Computed values

At the r²SCAN+rVV10//rev-vdW-DF2 level, the reaction Ru(cymene)(chd)(g) + 32 H2O(g) → Ru(s) + 16 CO2(g) + 43 H2(g) (chd: 1,3-cyclohexadiene, cymene: p-cymene) (remark: this method missed its lab check, putting depositions too far uphill) shows a reaction energy from total electronic energies of 19.33 eV, a Gibbs free energy of reaction at 200 °C and 1 bar partial pressure of each gas of -1.75 eV, a Gibbs free energy of reaction at 300 °C and 1 bar partial pressure of each gas of -4.55 eV and a Gibbs free energy of reaction at 400 °C and 1 bar partial pressure of each gas of -7.47 eV.

According to RPBE//rev-vdW-DF2, the reaction MoHCp(CO)3(g) + 5 H2O2(g) → Mo(s) + 5 CO2(g) + 3 CO(g) + 8 H2(g) (remark: this method missed its lab check, putting depositions too far uphill) has a reaction energy from total electronic energies of -11.40 eV, a Gibbs free energy of reaction at 200 °C and 1 bar partial pressure of each gas of -18.84 eV, a Gibbs free energy of reaction at 300 °C and 1 bar partial pressure of each gas of -20.06 eV and a Gibbs free energy of reaction at 400 °C and 1 bar partial pressure of each gas of -21.29 eV.

According to r²SCAN+rVV10//rev-vdW-DF2, the reaction 1/2 [RhCl(PF3)2]2(g) + 1/6 (CH3)2NNH2(g) → Rh(s) + 2 PF3(g) + 1/3 HCN(g) + HCl(g) (remark: this method missed its lab check, putting depositions too far uphill) has a reaction energy from total electronic energies of 2.20 eV, a Gibbs free energy of reaction at 200 °C and 1 bar partial pressure of each gas of -0.05 eV, a Gibbs free energy of reaction at 300 °C and 1 bar partial pressure of each gas of -0.46 eV and a Gibbs free energy of reaction at 400 °C and 1 bar partial pressure of each gas of -0.87 eV.

At the optB88-vdW//rev-vdW-DF2 level, the reaction IrCp(CO)2(g) + 23/2 O3(g) → Ir(s) + 5 CO2(g) + 2 CO(g) + H2(g) + 23/2 O2(g) + 3/2 H2O(g) (remark: this method missed its lab check, putting depositions too far uphill) shows a reaction energy from total electronic energies of -38.61 eV, a Gibbs free energy of reaction at 200 °C and 1 bar partial pressure of each gas of -44.36 eV, a Gibbs free energy of reaction at 300 °C and 1 bar partial pressure of each gas of -45.55 eV and a Gibbs free energy of reaction at 400 °C and 1 bar partial pressure of each gas of -46.71 eV.